{"compound": "L12 TiAl₃", "system": "Cd dopant on a Ti site, dopant: Cd, 25%", "method": "r²SCAN", "near-Fermi-level density of states (DOS, window half-width ≈ 0.4 eV) [states/eV per atom]": 0.443}
{"compound": "Mg₂AuZn₃", "space_group": "R3̄m, No. 166", "method": "r2SCAN+SOC", "near-Fermi-level density of states (DOS, window half-width ≈ 0.4 eV) [states/eV per atom]": 0.237}
{"compound": "YRu₂GeC", "space_group": "Cmcm, No. 63", "system": "neutral native C interstitial, 30-atom host supercell", "method": "r²SCAN", "near-Fermi-level density of states (DOS, window half-width ≈ 0.4 eV) [states/eV per atom]": 0.457}
{"compound": "ScRhAu₂", "space_group": "P4/mmm, No. 123", "system": "neutral Au-on-Sc antisite, 32-atom host supercell", "method": "HSE", "near-Fermi-level density of states (DOS, window half-width ≈ 0.4 eV) [states/eV per atom]": 0.176}
{"compound": "Al₄N₂PAs", "space_group": "P3m1, No. 156", "method": "r²SCAN", "near-Fermi-level density of states (DOS, window half-width ≈ 0.4 eV) [states/eV per atom]": 0.034}
{"compound": "ScCuAg₄", "space_group": "R3m, No. 160", "method": "GGA-PBEsol", "near-Fermi-level density of states (DOS, window half-width ≈ 0.4 eV) [states/eV per atom]": 0.533}
{"compound": "Heusler TiCu₂Al", "method": "r2SCAN+rVV10", "near-Fermi-level density of states (DOS, window half-width ≈ 0.4 eV) [states/eV per atom]": 0.405}
{"compound": "MoVS₃Se", "space_group": "P3m1, No. 156", "system": "neutral S-site vacancy (site 3 of 6), 36-atom host supercell", "method": "HSE06+D3(BJ)", "remark": "doubtful: the run may have ended in a false, metastable or unconverged electronic or spin state", "near-Fermi-level density of states (DOS, window half-width ≈ 0.4 eV) [states/eV per atom]": 0.063, "spin polarization ratio near the Fermi energy [%]": -22.64, "net magnetic moment of the simulation cell (spin only) [μB]": 4.287, "largest on-site spin moment [μB]": 1.148}
{"compound": "Nb₂MoNi", "space_group": "P4/mmm, No. 123", "system": "Ta dopant on a Nb site, 1 out of 16", "method": "r²SCAN", "near-Fermi-level density of states (DOS, window half-width ≈ 0.4 eV) [states/eV per atom]": 0.818}
{"compound": "Ca₂Pt₃InAl₄", "space_group": "P4̄m2, No. 115", "method": "HSE", "near-Fermi-level density of states (DOS, window half-width ≈ 0.4 eV) [states/eV per atom]": 0.384}
{"compound": "MgSc₂TaN₄", "space_group": "P2/m, No. 10", "method": "r2SCAN-L", "near-Fermi-level density of states (DOS, window half-width ≈ 0.4 eV) [states/eV per atom]": 0.158}
{"compound": "La3IrPd2Sn3", "space_group": "P-62m", "method": "HSE", "near-Fermi-level density of states (DOS, window half-width ≈ 0.4 eV) [states/eV per atom]": 0.346}
{"compound": "Fe₂PtPdSi₂", "space_group": "P4mm, No. 99", "system": "Mn dopant on a Fe site, 1 out of 8", "method": "BEEF-vdW", "near-Fermi-level density of states (DOS, window half-width ≈ 0.4 eV) [states/eV per atom]": 0.642, "spin polarization ratio near the Fermi energy [%]": -62.59, "net magnetic moment of the simulation cell (spin only) [μB]": 15.47, "largest on-site spin moment [μB]": 2.549}
{"compound": "Ti₇AgC₈", "space_group": "Fmmm, No. 69", "system": "near configuration", "method": "SCAN+rVV10", "near-Fermi-level density of states (DOS, window half-width ≈ 0.4 eV) [states/eV per atom]": 0.254}
{"compound": "BaLa₂Se₃", "space_group": "P3̄m1, No. 164", "method": "GGA-PBEsol", "near-Fermi-level density of states (DOS, window half-width ≈ 0.4 eV) [states/eV per atom]": 0.465}
{"compound": "Mg₃HfPd₄", "space_group": "I4/mmm, No. 139", "method": "MGGAC", "near-Fermi-level density of states (DOS, window half-width ≈ 0.4 eV) [states/eV per atom]": 0.528}
{"compound": "Y6TaO12", "space_group": "R-3", "method": "vdW-DF-C09", "near-Fermi-level density of states (DOS, window half-width ≈ 0.4 eV) [states/eV per atom]": 0.560}
{"compound": "LaPd₄Zn", "space_group": "Cmmm, No. 65", "system": "neutral native La interstitial, 36-atom host supercell", "method": "r²SCAN", "near-Fermi-level density of states (DOS, window half-width ≈ 0.4 eV) [states/eV per atom]": 0.366}
{"compound": "Ti₂Ir₂Au", "space_group": "P4/mbm, No. 127", "method": "r2SCAN+D3(BJ)+SOC", "near-Fermi-level density of states (DOS, window half-width ≈ 0.4 eV) [states/eV per atom]": 0.542}
{"compound": "Y₃Ag₃Al₇Ge", "space_group": "P1̄, No. 2", "system": "intermediate pair configuration", "method": "HSE", "near-Fermi-level density of states (DOS, window half-width ≈ 0.4 eV) [states/eV per atom]": 0.333}
{"compound": "CoCu₅", "space_group": "Pm, No. 6", "method": "HSE12", "remark": "doubtful: this method may have relaxed the cell to another structure than the given one", "near-Fermi-level density of states (DOS, window half-width ≈ 0.4 eV) [states/eV per atom]": 0.236, "spin polarization ratio near the Fermi energy [%]": -5.70}
{"compound": "Mo₄ReS₅Se₅", "space_group": "P1, No. 1", "system": "Cl dopant on a Se site (site 4 of 5), 1 out of 10", "method": "r2SCAN+D3(BJ)", "remark": "doubtful: the cells may differ in a second way, such as a distortion that only some of them made, so their differences needn't come from the stated change", "near-Fermi-level density of states (DOS, window half-width ≈ 0.4 eV) [states/eV per atom]": 0.296, "spin polarization ratio near the Fermi energy [%]": -0.43, "net magnetic moment of the simulation cell (spin only) [μB]": 1.149, "largest on-site spin moment [μB]": 0.581}
{"compound": "Sc4Cu2GaAl", "space_group": "R-3m", "method": "GGA-PBEsol", "near-Fermi-level density of states (DOS, window half-width ≈ 0.4 eV) [states/eV per atom]": 0.763}
{"compound": "Mn3Si", "space_group": "Fm-3m", "system": "Sn substituting for Si, 1 in 8", "method": "GGA-PBEsol", "remark": "doubtful", "near-Fermi-level density of states (DOS, window half-width ≈ 0.4 eV) [states/eV per atom]": 0.941, "spin polarization ratio near the Fermi energy [%]": 67.10, "net magnetic moment of the simulation cell (spin only) [μB]": 8.442, "largest on-site spin moment [μB]": 2.373}